Calculations on SiH4 on the fully Si–Cl terminated Si(111) surface (intact molecule, surface coverage 0.87 nm^-2) with r2SCAN+rVV10 yield a minimum non-bonding separation of adsorbate Si from surface Cl of 3.91 Å and a largest change in d(Si–H) from the free to the adsorbed molecule of 0.001 Å.